Computed values

Ge3Si3N8 in Cc, -1.5% biaxial strain in the (100) plane
functional: DFT-PBEsol
longest N–neighbour distance in the first coordination sphere: 1.849 Å
lattice strain perpendicular to the (100) planes: 1.018 %